Calculated properties

Q: What does B3LYP-D4/C-PCM give for the initial intermediate of aqueous acid hydrolysis with H₃O⁺ of the Ge-Se bond in GeH₂(OH)-SeGeH₃, a cluster model for GeSe (3 further explicit waters, etchant at 1 mol/L, associative path; at this point: with the bond whole)?
A: The Ge–Se(leaving group) distance is 2.486 Å.

Q: What does B3LYP-D4/C-PCM give for the first transition state in the aqueous oxidation of the Ge-Se bond of GeH₂(OH)-SeGeH₃ (a cluster model of GeSe) by H₂O₂ (3 further explicit waters, etchant at 1 mol/L, multistep oxidation; at this point: Se-O forms, O-O breaks and 2 H transfers)?
A: The Ge–Se(leaving group) distance is 2.414 Å and the imag. freq. (abs. value) is 452 cm^-1.